When Se substituting for S in a sheet of TaS2 (1 in 24) is calculated with DFT-PBEsol, the substitutional energy is 0.4 eV.